Crystal  System  Theory  Remark  Result
the reaction NH3* + O* → NH2* + OH* on Co/Si-terminated CoSi(100)  -  rev-vdW-DF2  not checked against measurements  reaction energy relative to isolated adsorbed species, without coadsorbate interactions -0.12 eV
the reaction NH3* + I* → NH2* + HI* on Si-terminated ZrSi2(021) (axes c < a < b)  -  RPBE//rev-vdW-DF2  not checked against measurements  reaction energy relative to isolated adsorbed species, without coadsorbate interactions 0.92 eV
pristine W(110)  reaction Hf(MeCp)2Me2 → Hf(MeCp)Me2* + MeCp* (Hf(MeCp)2Me2 = dimethylbis(methylcyclopentadienyl)hafnium), 1.13 nm² cell  optB88-vdW//r2SCAN+rVV10  not checked against measurements; other bonds change too  ΔE_r for forming the adsorbed products from the non-interacting reactants -1.67 eV
amorphous SiO2 with 4.1 OH per nm²  reaction O-H* + BuCHCH2 → O-(BuCHCH2·H)* (BuCHCH2 = 1-hexene), 1.45 nm² cell  rev-vdW-DF2//r2SCAN+rVV10  not checked against measurements; one patch of a glass that a learned potential made; the slab has a lower form  adsorbed-product state energy with respect to the isolated reactants (with annealing of the surface) -1.09 eV
pristine Mo(110)  reaction MoOCl4 → MoCl4* + O* at a full inhibitor layer of 3-hexyne (bound by hexyne → C6H9* + ½ H2; 3.3 per nm²), 1.54 nm² cell  rev-vdW-DF2//r2SCAN+rVV10  not checked against measurements  ΔE_r for forming the adsorbed products from the non-interacting reactants -1.60 eV
H-passivated Si(001)-(2×1) with one As atom immediately below the reaction site  reaction H* + H* → H2(g) (recombinative desorption) at neighbouring atoms of two dimers in one row (Si-H and Si-H), 2.36 nm² cell  rev-vdW-DF2//r2SCAN+rVV10  not checked against measurements  energy change of reaction, final state = separated products 1.18 eV; energy change of reaction up to the adsorbed products 1.14 eV; energy of desorption of the gaseous product 0.04 eV
reaction Zn(C2H5)(dmap)* → Zn(C2H5)* + dmap* on Cu(111)  dmap: 1-dimethylamino-2-propoxide  optB88-vdW//rev-vdW-DF2  this method puts whole depositions too far uphill  reaction energy relative to isolated adsorbed species, without coadsorbate interactions -0.17 eV
reaction Ta(N(CH3)2)2* + H* → Ta(N(CH3)2)* + HN(CH3)2* on Al-terminated Al3Ta(110)  -  RPBE//rev-vdW-DF2  this method puts whole depositions too far uphill  reaction energy relative to isolated adsorbed species, without coadsorbate interactions -0.26 eV
otherwise H-covered Si(001)-2×1  reaction BH3(g) → BH2* + H* (dissociative adsorption; BH2 goes to the Ge atom and H to the Si atom) at the two atoms of one dimer (bare Si and bare Ge), 2.36 nm² cell  ωB97M-V//r2SCAN+rVV10 with a CCSD(T) cluster correction  not checked against measurements; other bonds change too  energy of reaction, from isolated reactants to product -2.03 eV
PF₂(a) → PF(a) + F(a) on the Al-terminated (100) face of RuAl  -  optB88-vdW//rev-vdW-DF2  not checked against measurements  reaction energy relative to isolated adsorbed species, without coadsorbate interactions -1.61 eV
β-Si₃N₄(0001) surface terminated with 6.0 OH nm⁻² and 6.0 NH nm⁻²  reaction O-H* + Mo(C6H6)2 → O-Mo(C6H6)(C6H6·H)*, 1.50 nm² cell  r2SCAN+rVV10  not checked against measurements; a structure isn't fully relaxed; the slab has a lower form  ΔE_r for forming the adsorbed products from the non-interacting reactants -0.29 eV
formation of NH₂* and HF* from NH₃* and F* on Al-terminated γ-TiAl(110)  -  rev-vdW-DF2  not checked against measurements  reaction energy relative to isolated adsorbed species, without coadsorbate interactions 1.07 eV
a-WO₃ with 4.1 OH/nm² (W native oxide model)  reaction O-H* + SiMe2(NMe2)2 → O-SiMe2(NMe2)* + HNMe2 (with further changes of bonds; SiMe2(NMe2)2 = bis(dimethylamino)dimethylsilane), 1.46 nm² cell  r2SCAN+rVV10  not checked against measurements; one patch of a glass that a learned potential made; other bonds change too  ΔE_r for forming the adsorbed products from the non-interacting reactants -2.17 eV; reaction energy between isolated reactants and isolated products -1.66 eV; energy required to desorb the gaseous product 0.50 eV
reaction Rh(hfac)* + O* → Rh* + CF3C(O)2CHC(CF3)O* on Rh(111)  hfac: hexafluoroacetylacetonate  optB88-vdW//rev-vdW-DF2  this method puts whole depositions too far uphill  reaction energy relative to isolated adsorbed species, without coadsorbate interactions 0.94 eV
a-HfO₂ (6.7 OH/nm²)  reaction O-H* + Ru(tmm)(CO)3 → O-Ru(CO)3(tmm·H)* (Ru(tmm)(CO)3 = tricarbonyl(trimethylenemethane)ruthenium) at a full inhibitor layer of ethanol (bound by EtOH + OH* → C2H5O* + H2O; 5.9 per nm²), less one molecule per cell,, 1.19 nm² cell  HSE06-D3(BJ)//r2SCAN+rVV10  not checked against measurements; one patch of a glass that a learned potential made  ΔE_r for forming the adsorbed products from the non-interacting reactants 1.31 eV
the reaction TiHNF* → TiHN* + F* on N/Ti-terminated TiN(100)  -  rev-vdW-DF2  this method puts whole depositions too far uphill  reaction energy relative to isolated adsorbed species, without coadsorbate interactions 1.18 eV
surface reaction CH₃N(CH)CH₃_ads → CH₃N(CH)CH₂_ads + H_ads on single-crystal Ir(111)  -  RPBE//rev-vdW-DF2  not checked against measurements  reaction energy relative to isolated adsorbed species, without coadsorbate interactions -0.02 eV
the reaction CH3C(CH2)NC(CH3)NC(CH3)CH3* → CH3C(CH2)NC(CH3)NC(CH2)CH3* + H* on Ni-terminated δ-Ni2Si(100) (axes b < a < c)  -  RPBE//rev-vdW-DF2  not checked against measurements  reaction energy relative to isolated adsorbed species, without coadsorbate interactions -0.19 eV
(0001) surface of wurtzite CoO bearing 5.7 bridging OH groups per square nanometre, representing cobalt native oxide  reaction [C6H6N]* + Ru(EtCp)2 → EtCp* + [C6H6N]Ru(EtCp) (Ru(EtCp)2 = bis(ethylcyclopentadienyl)ruthenium) at a full inhibitor layer of aniline (bound by aniline + OH* → C6H6N* + H2O; 3.6 per nm²), less one molecule per cell,, 1.40 nm² cell  r2SCAN+rVV10  not checked against measurements  reaction energy between isolated reactants and isolated products 3.15 eV
otherwise H-terminated 4H-SiC(112̄0)  reaction C2H2(g) → C2H2* (addition to dangling bonds; one C atom bonds to each site) at two top atoms that surface each other across a trough (bare Si and bare C), 1.07 nm² cell  HSE06-D3(BJ)//r2SCAN+rVV10  not checked against measurements  energy of reaction, from isolated reactants to product -5.11 eV
SiCl₄* → SiCl₃* + Cl* on the Ni/Si-terminated NiSi(010) surface (lattice parameters b < a < c)  -  optB88-vdW//rev-vdW-DF2  not checked against measurements  reaction energy relative to isolated adsorbed species, without coadsorbate interactions -1.21 eV
reaction Al(CH3CH(CH2)CH3)I2* → AlI2* + CH3CH(CH2)CH3* on Al-terminated θ-CuAl2(001)  -  RPBE//rev-vdW-DF2  this method puts whole depositions too far uphill  reaction energy relative to isolated adsorbed species, without coadsorbate interactions 0.08 eV
reaction cyclo[C(C(C)(CH2))CCC(CH2)CHCH]* → cyclo[C(CC)CCC(CH2)CHCH]* + CH2* on Ru(10-15)  -  RPBE//rev-vdW-DF2  not checked against measurements  reaction energy relative to isolated adsorbed species, without coadsorbate interactions 0.36 eV
reaction TaCp(CO)4* → TaCp(CO)3* + CO* on Si-terminated TaSi2(10-12)  -  r2SCAN+rVV10//rev-vdW-DF2  this method puts whole depositions too far uphill; the surface itself rearranges  reaction energy relative to isolated adsorbed species, without coadsorbate interactions -1.75 eV